Simulation summary

Task: estimate the AM05 result for Sb substituting for S (3-fold site) in Ba2LaCu5S6 [C2/m] (1 in 12) (remark: doubtful: it includes the strain energy of another functional's geometry).
Answer: substitution energy 2.2 eV

Q: What does mBEEF give for a Ge_Si center in BeAg2SiS4 [I-4] (sublattice concentration 1/5) (remark: doubtful: it includes the strain energy of another functional's geometry)?
A: The substitution energy is 1.0 eV.

Task: estimate the r²SCAN+D3(BJ) result for Y substituting for In in hexagonal InGaO3 [P63/mmc] (1 in 6).
Answer: substitution energy -4.8 eV

Q: What does r²SCAN+SOC give for a Ca_Ba center in Ba2LaPd4Sn3 [C222] (sublattice concentration 1/6) (remark: doubtful: it includes the strain energy of another functional's geometry)?
A: The substitution energy is 0.3 eV.

Task: estimate the r2SCAN result for a Pt_Au center in NbAu2 [Cmcm] (sublattice concentration 1/24) (remark: doubtful).
Answer: substitution energy -1.1 eV

Task: estimate the PBEsol result for a S_Se center (next to 1 In and 2 Sb) in Ba2InSbSe5 [P2_1] (sublattice concentration 1/20).
Answer: substitution energy -0.1 eV

Q: What does r²SCAN+rVV10 give for a Mo_Nb center (site 5 of 7) in Nb13Pd3 [Amm2] (sublattice concentration 1/26)?
A: The substitution energy is 0.2 eV.

Task: estimate the HSE06 result for a Co_In center in CuAu-ordered copper indium sulfide [P-4m2] (sublattice concentration 1/8) (remark: doubtful: it includes the strain energy of another functional's geometry).
Answer: substitution energy 0.6 eV

Q: What does PBEsol give for an Ag_Co center (next to 1 Co, 2 Fe, 7 Ni and 2 Pd) in Fe3Co3PdNi9 [Pm] (sublattice concentration 1/6)?
A: The substitution energy is 0.7 eV.

Task: estimate the PBEsol result for an In_Mo center in Mg2Mo3O8 [P6_3mc] (sublattice concentration 1/6) (remark: doubtful: the reference from which the result counts may be unsound).
Answer: substitution energy 2.9 eV

Task: estimate the TM result for Pd substituting for Ni in LaIr3Ni2 [P6/mmm] (1 in 12) (remark: doubtful: it includes the strain energy of another functional's geometry).
Answer: substitution energy 0.3 eV

Task: estimate the r2SCAN result for Sn substituting for In in La3Ir8In [R3m] (1 in 4).
Answer: substitution energy 0.2 eV

Task: estimate the N12 result for a Cl_C center in Ta3Al2C [P4_132] (sublattice concentration 1/4).
Answer: substitution energy 3.4 eV

Q: What does r²SCAN+D3(BJ)-ATM give for a Ti_Al center (site 3 of 4) in ordered AlP0.25As0.75 [Pmn2_1] (sublattice concentration 1/16) (remark: doubtful: it includes the strain energy of another functional's geometry)?
A: The substitution energy is 0.8 eV.

Q: What does PBEsol give for a Hg_Ag center (14-fold site) in Mg4Au2Ag3 [P-3m1] (sublattice concentration 1/12)?
A: The substitution energy is -0.1 eV.

Q: What does r2SCAN give for a Bi_Sn center in MgSnPAs [I2_12_12_1] (sublattice concentration 1/8)?
A: The substitution energy is 1.3 eV.

Task: estimate the r²SCAN+SOC result for an I_Se center in Cu3SbSe4 [P-43m] (sublattice concentration 1/16) (remark: doubtful: it includes the strain energy of another functional's geometry).
Answer: substitution energy 0.3 eV

Q: What does SevenNet-l3i5 (machine-learned potential) give for a S_Br center in EuHBr (europium hydride bromide) [P4/nmm] (sublattice concentration 1/8)?
A: The substitution energy is 0.2 eV.

Task: estimate the r2SCAN result for Cd substituting for Sn in Ca3Ir4Sn4 [I-42m] (1 in 12).
Answer: substitution energy 1.3 eV

Task: estimate the MACE-MPA-0 (machine-learned potential) result for a P_S center (site 1 of 2) in Cu2CdSiS3Te [Cm] (sublattice concentration 1/12).
Answer: substitution energy 0.8 eV

Task: estimate the HSE06 result for an As_N center in Y2NO [R-3m] (sublattice concentration 1/7).
Answer: substitution energy 2.9 eV

Q: What does r2SCAN give for Te substituting for Mg in MgO2 [Pa-3] (1 in 16) (remark: doubtful)?
A: The substitution energy is 9.5 eV.

Task: estimate the PBEsol result for a Cd_In center (site 2 of 2) in Y2ScIn3Se6 [C2/m] (sublattice concentration 1/12).
Answer: substitution energy 0.7 eV

Task: estimate the r²SCAN+rVV10 result for Mo substituting for Pt in Pt2Al3 [P-3m1] (1 in 18) (remark: doubtful).
Answer: substitution energy 4.1 eV

Q: What does PBEsol give for a Br_Se center (site 2 of 2) in Pb6SSe2Te3 [P3m1] (sublattice concentration 1/8) (remark: doubtful)?
A: The substitution energy is -0.3 eV.

Q: What does r²SCAN+D3(BJ)-ATM give for Hf substituting for Ca in Sr5Ca2 [C2/m] (1 in 8) (remark: doubtful: it includes the strain energy of another functional's geometry)?
A: The substitution energy is 2.9 eV.

Q: What does PBEsol give for a F_O center in La6Sn2NO [Fm-3m] (sublattice concentration 1/4) (remark: doubtful)?
A: The substitution energy is 0.8 eV.

Q: What does vdW-DF3-opt1 give for an Y_La center in La2Pd4ZnAl3 [C222] (sublattice concentration 1/8) (remark: doubtful: it includes the strain energy of another functional's geometry)?
A: The substitution energy is 0.1 eV.

Q: What does PBEsol give for a H_O center (2-fold site) in In2Ti2O7 [C2/m] (sublattice concentration 1/21)?
A: The substitution energy is 5.1 eV.

Q: What does HSE06 give for a Sb_P center in Al7PAs6 [Cm] (sublattice concentration 1/5)?
A: The substitution energy is 1.1 eV.

Task: estimate the TM result for Nb substituting for Mo (site 1 of 2) in TaWMo2Se8 [Cm] (1 in 4) (remark: doubtful: it includes the strain energy of another functional's geometry).
Answer: substitution energy -0.5 eV

Task: estimate the r2SCAN result for an Au_Zn center in Mg4NiZn [Fmmm] (sublattice concentration 1/4).
Answer: substitution energy -1.2 eV